With r2SCAN, we obtain for Ga migration by the interstitial mechanism in Al2O3 (corundum, charge +1) (remark: this method missed its lab check) an E_mig for diffusion in three dimensions of 1.84 eV. Calculations on O vacancy (V_O) diffusion in rutile titania (q=+2) with HSE06 (remark: In 72 sites r2SCAN's value is 1.66 eV, so it may not be converged with the cell's size; r2SCAN's value in the smaller cell, where this and the later corrections are taken, differs from the larger cell's by 0.22 eV; not checked against measurements) yield a single-hop energy barrier at the third-shortest hop distance of 2.95 Å of 1.91 eV. With RPA+ on HSE06's orbitals, we obtain for Co diffusing interstitially in wurtzite aluminium nitride (q=+1, unpaired electrons: 2) (remark: this method missed its lab check) a migration energy barrier E_m within the (0 0 1) plane of 1.68 eV. Calculations on the N–vacancy pair moving on the Se sublattice in zinc-blende ZnSe (q=+1) with r2SCAN yield a barrier to long-range migration in three dimensions of 2.66 eV and a highest solute-jump saddle-point energy E_sp of 2.66 eV. With r2SCAN, we obtain for Ar migration by the interstitial mechanism in HfSiO4 (I41/amd) (zircon-type, charge 0) a migration energy barrier along the [0 0 1] direction of 0.02 eV and an activation barrier for 3D migration (upper bound) of 2.84 eV. With r2SCAN on a learned potential's paths, we obtain for C vacancy (V_C) diffusion in cubic titanium monocarbide (path: the easiest) an E_m of 4.34 eV. With r2SCAN, we obtain for the S–vacancy pair moving on the O sublattice in tetragonal strontium titanium oxide (q=+2) a barrier to long-range migration in three dimensions of 0.97 eV and a highest solute-jump saddle-point energy E_sp of 0.73 eV. Calculations on B migration by the interstitial mechanism in SiC (4H, charge +1) with RPA+ on r2SCAN's orbitals (remark: this method missed its lab check) yield a migration energy barrier E_m within the (0 0 1) plane of 0.88 eV.